We ran HISS on an As vacancy with added 2 H near the interface of Al2O3 on cation-terminated In0.5Ga0.5As(001) (2.0 Å into the In0.5Ga0.5As from interface 1, the upper cation-terminated (001) face of In0.5Ga0.5As against Al2O3) (remark: one site in one model; shallow levels aren't counted; the passivant doesn't stay bonded at the defect; includes a wider rearrangement of the stack; its depth differs with its charge) and found that its most stable defect charge state with the Fermi energy at the valence-band maximum of In₀.₅Ga₀.₅As is 3 e and its stable charge state at the CBM of In₀.₅Ga₀.₅As is -1 e. When a near-interface H interstitial at coherently strained In₀.₅Ga₀.₅As on InP(001) (1.1 Å from interface 1 on the InP side, binds 1 P when charged +1 and 2 In when charged -1) is calculated with TASK (remark: one site in one model; shallow levels aren't counted; its depth differs with its charge), the most stable defect charge state with the Fermi energy at the valence-band maximum of In₀.₅Ga₀.₅As is 1 e and the stable charge state at the CBM of In₀.₅Ga₀.₅As is -1 e.